{"compound": "cerium monosilicide (CeSi)", "space_group": "Pnma", "system": "-1.6% uniaxial strain along [010]", "method": "GGA-PBEsol", "longest center-to-vertex distance in the Ce coordination polyhedron [Å]": 3.178, "mean transverse strain ε_trans [%]": 0.435}